When atomic hydrogen adsorbed on the clean (110) facet of W (coverage 0.88 per nm²) is calculated with vdW-DF2, the shortest bond from adsorbate H to surface W is 1.93 Å.
When SiMe2(NMe2)2 adsorbed on bare monoclinic WO3(001) (coverage 0.92 per nm², intact) is calculated with r2SCAN+rVV10 (remark: the gap nearly closes, so it's sensitive to the cell and method), the shortest bond from adsorbate H to surface W is 2.59 Å, the largest change in Si-N bond length on adsorption is 0.022 Å and the largest change in Si-C bond length on adsorption is -0.017 Å.